Calculated properties

Calculations on rhombohedral GeSi in R-3m with the study of doping limits (r2SCAN, against HSE06's band edges) yield an n-type dopability limit below the conduction-band minimum (CBM) of -0.97 eV and an E_pin(p-type) − E_VBM of -1.74 eV.
With the study of doping limits (r2SCAN+rVV10, against HSE06's band edges), we obtain for orthorhombic Pr4O3I4 in Pmm2 an n-type dopability limit below the conduction-band minimum (CBM) of -0.21 eV.
Calculations on trigonal Cu2BaGeS4 in P3_121 with the study of doping limits (r2SCAN, against HSE06's band edges) yield an n-type dopability limit below the conduction-band minimum (CBM) of 1.04 eV and an E_pin(p-type) − E_VBM of 0.17 eV.
Calculations on monoclinic GaBa2GeN in P2_1/m with the study of doping limits (r2SCAN+rVV10, against HSE06's band edges) yield an n-type dopability limit below the conduction-band minimum (CBM) of -0.76 eV and an E_pin(p-type) − E_VBM of -0.39 eV.
With the study of doping limits (r2SCAN+rVV10, against HSE06's band edges), we obtain for orthorhombic InNaGeSe4 in Pnma an n-type dopability limit below the conduction-band minimum (CBM) of 0.44 eV.
With the study of doping limits (r2SCAN, against HSE06's band edges), we obtain for CuGe12Si16P3 in P1 an n-type dopability limit below the conduction-band minimum (CBM) of 1.09 eV and an E_pin(p-type) − E_VBM of 0.38 eV.
Calculations on monoclinic Al3Se2S in C2/m with the study of doping limits (r2SCAN+rVV10, against HSE06's band edges) yield an n-type dopability limit below the conduction-band minimum (CBM) of -0.75 eV.
With the study of doping limits (r2SCAN, against HSE06's band edges), we obtain for Rb3BiO3 in P213 an n-type dopability limit below the conduction-band minimum (CBM) of 0.58 eV.
With the study of doping limits (r2SCAN, against HSE06's band edges), we obtain for tetragonal Ga2MgGeP4 in I-4 an n-type dopability limit below the conduction-band minimum (CBM) of 0.46 eV, an E_pin(p-type) − E_VBM of 1.00 eV and a lesser of the p-type doping limit above EV and the n-type doping limit below EC of 0.46 eV.
Calculations on tetragonal CdCs2SiO4 in I-4 with the study of doping limits (r2SCAN, against HSE06's band edges) yield an n-type dopability limit below the conduction-band minimum (CBM) of 1.66 eV.
With the study of doping limits (r2SCAN, against HSE06's band edges), we obtain for orthorhombic Li3PS4 in Pmn2_1 an n-type dopability limit below the conduction-band minimum (CBM) of 1.26 eV and an E_pin(p-type) − E_VBM of 0.57 eV.
Calculations on hexagonal ScRbTe2 in P6_3/mmc with the study of doping limits (r2SCAN+rVV10, against HSE06's band edges) yield an n-type dopability limit below the conduction-band minimum (CBM) of -0.63 eV and an E_pin(p-type) − E_VBM of -0.78 eV.
With the study of doping limits (r2SCAN, against HSE06's band edges), we obtain for rhombohedral Ga2C3N6 in R-3c an n-type dopability limit below the conduction-band minimum (CBM) of -0.10 eV.
Calculations on monoclinic Ru3SeS5 in P2_1 with the study of doping limits (r2SCAN, against HSE06's band edges) yield an n-type dopability limit below the conduction-band minimum (CBM) of -1.27 eV and an E_pin(p-type) − E_VBM of -0.33 eV.
With the study of doping limits (r2SCAN, against HSE06's band edges), we obtain for cubic TiC2O6 in Pa-3 an n-type dopability limit below the conduction-band minimum (CBM) of -0.24 eV.
With the study of doping limits (r2SCAN, against HSE06's band edges), we obtain for Ag2ZrO3 in C2/m an n-type dopability limit below the conduction-band minimum (CBM) of 1.57 eV.
With the study of doping limits (r2SCAN, against HSE06's band edges), we obtain for orthorhombic Ti3GeO8 in C222 an n-type dopability limit below the conduction-band minimum (CBM) of -0.09 eV and an E_pin(p-type) − E_VBM of 1.77 eV.
Calculations on orthorhombic W2SeS3 in Cmce with the study of doping limits (r2SCAN+rVV10, against HSE06's band edges) yield an n-type dopability limit below the conduction-band minimum (CBM) of -1.00 eV.
With the study of doping limits (r2SCAN, against HSE06's band edges), we obtain for InAl(BO3)2 in R-3 an n-type dopability limit below the conduction-band minimum (CBM) of 0.38 eV and an E_pin(p-type) − E_VBM of 0.93 eV.
With the study of doping limits (r2SCAN+rVV10, against HSE06's band edges), we obtain for trigonal GeAs4Te7 in P-3m1 an n-type dopability limit below the conduction-band minimum (CBM) of 0.55 eV and an E_pin(p-type) − E_VBM of 0.01 eV.
With the study of doping limits (r2SCAN, against HSE06's band edges), we obtain for rhombohedral InY3O6 in R-3 an n-type dopability limit below the conduction-band minimum (CBM) of 0.85 eV and an E_pin(p-type) − E_VBM of 0.67 eV.
Calculations on K5Au3Hf4O12 in C2/m with the study of doping limits (r2SCAN, against HSE06's band edges) yield an n-type dopability limit below the conduction-band minimum (CBM) of 3.30 eV.
With the study of doping limits (r2SCAN, against HSE06's band edges), we obtain for monoclinic Ba6Ge2O in P2_1/c an n-type dopability limit below the conduction-band minimum (CBM) of -0.35 eV and an E_pin(p-type) − E_VBM of 0.24 eV.
With the study of doping limits (r2SCAN+rVV10, against HSE06's band edges), we obtain for monoclinic TiHfN2I2 in P2/c an n-type dopability limit below the conduction-band minimum (CBM) of -0.37 eV.